amorphous InGaZnO₄, O atom (bonded to 2 In and 2 Zn; 3.81 Å from the defect) at interstitial H (charge +1; as a hydroxyl; nearest metals Zn at 2.2 Å, In at 2.5 Å, In at 2.6 Å, Ga at 2.6 Å and In at 2.7 Å)
functional: LAK on r²SCAN geometries
remark: such values missed their lab check; a learned potential made the glass
¹⁷O NMR quadrupolar coupling parameter C_Q: -3.17 MHz